First-principles data

| crystal | space group | functional | bulk modulus [GPa] |
|---|---|---|---|
| CdSnSeO6 | P312 | DFT-LDA | 134 |